Calculated properties

[HSE06 ΔSCF on r2SCAN+rVV10 geometries] clean α-Al₂O₃(0001) surface, surface Al atom (bonded to 3 O, and to Cl of the adsorbate; 0.4 Å above the adsorbate-free surface's top heavy atom; one of 3 alike) beside intact adsorbed ZrCl4, coverage 0.73 per nm² (remark: its lab check passed, but had no case like this): Al 2p3/2 binding energy shift relative to the substrate peak = 0.47 eV
[r2SCAN ΔSCF on r2SCAN+rVV10 geometries] clean Ru(0001), Al atom (bonded to O and 2 C, and to 3 Ru of the surface) of intact adsorbed AlMe2(OiPr), coverage 0.99 per nm² (remark: not checked against measurements; at best metastable, as a reacted form is lower): core-level Al 2p3/2 binding-energy shift (relative to Al bonded to O and 2 C in gaseous AlMe2(OiPr), after adding the adsorbate-free surface's work function) = -1.54 eV, initial-state part of the Al 2p3/2 shift (relative to Al bonded to O and 2 C in gaseous AlMe2(OiPr), after adding the adsorbate-free surface's work function) = 1.35 eV, final-state (screening) part of the Al 2p3/2 shift (relative to Al bonded to O and 2 C in gaseous AlMe2(OiPr), after adding the adsorbate-free surface's work function) = -2.89 eV
[r2SCAN ΔSCF on r2SCAN+rVV10 geometries] RuAl(110) (clean surface), surface Al atom (bonded to 6 Ru and 4 Al, and to F and C of the adsorbate; level with the adsorbate-free surface's top heavy atom) beside reacted hexafluorobutadiene (split into 3 × F (on Al and Ru) and C4F3 (on Al and Ru)), coverage 1.00 per nm² (remark: its lab check passed, but had no case like this; other products may be lower): Al 2p3/2 binding energy shift relative to the substrate peak = 1.20 eV, Al 2p3/2 CLS in the initial-state approximation, relative to the substrate peak = 1.01 eV, final-state contribution to the Al 2p3/2 core-level shift relative to the substrate peak = 0.19 eV
[RPBE ΔSCF on r2SCAN+rVV10 geometries] NiAl(110) (clean surface), surface Al atom (bonded to 6 Ni and 4 Al, and to O of the adsorbate; 0.1 Å above the adsorbate-free surface's top heavy atom; one of 2 alike) beside intact adsorbed W(CO)6, coverage 1.08 per nm² (remark: its lab check passed, but had no case like this; at best metastable, as a reacted form is lower): Al 2p3/2 binding energy shift relative to the substrate peak = 0.54 eV
[HSE06 ΔSCF on r2SCAN+rVV10 geometries] NH₂/NH₃-terminated AlN(0001) (3:1, one adsorbate on each top Al atom), surface Al atom (bonded to 3 N, and to F of the adsorbate; 1.9 Å below the adsorbate-free surface's top heavy atom) beside reacted XeF2 (split into Xe (with no bond to the surface), F (with no bond to the surface) and F (on Al)), coverage 1.00 per nm² (remark: its lab check passed, but had no case like this; the slab has an unscreened polarization field; the slab's own field lowers the top's lines by roughly 0.55 eV against the substrate's; other products may be lower): Al 2p3/2 binding energy shift relative to the substrate peak = -0.06 eV
[r2SCAN ΔSCF on r2SCAN+rVV10 geometries] bare β-Si₃N₄ (0001) surface, Al atom (bonded to 3 C, and to N of the surface) of intact adsorbed AlMe3, coverage 0.67 per nm² (remark: not checked against measurements; the surface is metastable, as it has a lower form; at best metastable, as a reacted form is lower): EB(Al 2p3/2) − EB(Al 2p3/2, Al bonded to 3 C in gaseous AlMe3) = 1.70 eV, initial-state part of the Al 2p3/2 shift (relative to Al bonded to 3 C in gaseous AlMe3) = 3.39 eV, final-state (screening) part of the Al 2p3/2 shift (relative to Al bonded to 3 C in gaseous AlMe3) = -1.69 eV
[r2SCAN ΔSCF on r2SCAN+rVV10 geometries] a-SiO₂ (4.1 OH/nm²), Al atom (in C2H6Al; bonded to 2 C, and to 2 O of the surface) of reacted AlMe3 (split into C2H6Al (on O) and CH3 (on Si)), coverage 0.69 per nm² (remark: not checked against measurements; one small patch, and a learned potential made the glass; the surface is metastable, as it has a lower form; other products may be lower): EB(Al 2p3/2) − EB(Al 2p3/2, Al bonded to 3 C in gaseous AlMe3) = -0.24 eV, initial-state part of the Al 2p3/2 shift (relative to Al bonded to 3 C in gaseous AlMe3) = 0.56 eV, final-state (screening) part of the Al 2p3/2 shift (relative to Al bonded to 3 C in gaseous AlMe3) = -0.80 eV